Computed values

Task: estimate the r2SCAN+rVV10 + harmonic transition-state theory on rescaled r2SCAN geometries and vibrations result for S migration by the interstitial mechanism in WSi2 (space group I4/mmm) (in the fastest direction, within the (001) plane, under 1 bar each of H2S and H2, as if the solution stayed dilute and no compound formed) (remark: not checked against measurements).
Answer: log10 of the permeability in atoms/(m s) (100 °C) -92.4, log10 of the permeability in atoms/(m s) (400 °C) -42.5 and log10 of the permeability in atoms/(m s) (800 °C) -19.3